Formula; Symmetry; System; Functional; Remark; Result
(110) SrCaAg surface; I4mm, No. 107; 10.7 Å film; PBEsol; -; density of states within about 0.2 eV of the Fermi level 0.890 states/eV per atom
YTi2Co2; I4/mmm, No. 139; -; PBEsol; -; "density of states within about 0.2 eV of the Fermi level 0.839 states/eV per atom; shear modulus (Hill average) 40.67 GPa; Young's modulus (Hill average) 110.6 GPa; elastic constant C11 176.0 GPa; elastic constant C12 121.8 GPa; elastic constant C13 102.5 GPa"
Mg2Pd4Sn3; C2/m; -; SCAN+rVV10; -; density of states within about 0.2 eV of the Fermi level 0.344 states/eV per atom
CaRuP; -; (100) film, about 12 Å thick (on the ordered crystal's own axes), with Mg for the outermost Ca; PBEsol; -; density of states within about 0.2 eV of the Fermi level 0.675 states/eV per atom
CoSe2; Fd-3m; (001) surface, 4.8 Å film; HSE06; -; density of states within about 0.2 eV of the Fermi level 0.507 states/eV per atom
Ca4Pt3Ag; R-3m; -; r2SCAN; -; density of states within about 0.2 eV of the Fermi level 0.243 states/eV per atom
La3Y2Au3; Immm, No. 71; -; PBEsol; -; "density of states within about 0.2 eV of the Fermi level 0.987 states/eV per atom; shear modulus (Hill average) 20.38 GPa; Young's modulus (Hill average) 54.95 GPa; Poisson's ratio (Hill average) 0.348; longitudinal speed of sound in a polycrystal 3.097 km/s; transverse speed of sound in a polycrystal 1.494 km/s"
VMo2; Cmcm, No. 63; -; OFR2; -; density of states within about 0.2 eV of the Fermi level 0.540 states/eV per atom
(110) V3Cr surface; P4/mmm, No. 123; 8.2 Å film; r2SCAN; -; density of states within about 0.2 eV of the Fermi level 1.131 states/eV per atom
(100) Mg5La2Sc surface; I4/mmm, No. 139; 10.0 Å film; PBEsol; doubtful: the cells may differ in a second way, such as a distortion that only some of them made, so their differences needn't come from the stated change; density of states within about 0.2 eV of the Fermi level 0.875 states/eV per atom
(010) Ni2Si surface; Pmmn, No. 59; 5.6 Å film; r2SCAN; -; density of states within about 0.2 eV of the Fermi level 0.641 states/eV per atom
(110) Hf2RuRh surface; P4/mmm, No. 123; 4.5 Å film; vdW-DF3-opt2; -; density of states within about 0.2 eV of the Fermi level 0.712 states/eV per atom
(11-20) NiCu3Al3 surface; R3m, No. 160; 4.0 Å film; LDA; -; density of states within about 0.2 eV of the Fermi level 0.617 states/eV per atom
(010) La2NiGaSi2 surface; Imm2, No. 44; 4.2 Å film; r2SCAN; -; density of states within about 0.2 eV of the Fermi level 0.625 states/eV per atom
(101) Nb4VGa3 surface; I4/mcm, No. 140; 6.7 Å film; r²SCAN+SOC; -; density of states within about 0.2 eV of the Fermi level 0.764 states/eV per atom
(110) Ti3MoNi2 surface; P4/mmm, No. 123; 8.7 Å film; r2SCAN; -; density of states within about 0.2 eV of the Fermi level 1.147 states/eV per atom